Simulation summary

Task: estimate the rVV10 result for TaAsCl (space group R3m) (P = 1 GPa).
Answer: electronic density of states near the Fermi level (within about 0.2 eV) 0.467 states/eV per atom

Task: estimate the PBE+D3(BJ) result for Se5Te (space group C2) (-1.5% (010) biaxial strain) (remark: doubtful).
Answer: conduction-band effective mass 0.28 m0

Q: What does PBE give for MnGa2SnO6 (space group P-6m2)?
A: The electronic density of states near the Fermi level (within about 0.2 eV) is 0.215 states/eV per atom, the spin polarization near the Fermi level is 17.72 % and the maximum local spin moment is 3.838 Bohr magnetons.

Q: What does PBEsol give for Fe2CoPt (space group Cmmm)?
A: The calculated energy band gap is 0.00 eV.

Task: estimate the rev-vdW-DF2 result for monoclinic InSe.
Answer: V/N 26.7 Å^3/atom

Q: What does PBEsol give for marcasite FeTe2 (space group Pnnm)?
A: The electronic density of states near the Fermi level (within about 0.2 eV) is 0.128 states/eV per atom.

Task: estimate the r2SCAN result for Ga5AlN6 (space group R3) (-2.4% (0001) biaxial strain).
Answer: V/N 10.8 Å^3/atom

Task: estimate the PBEsol result for CaTiCl5 (space group C2/c) (ε_[001] = +1.5%, uniaxial).
Answer: total magnetic moment per atom 0.14 μB/atom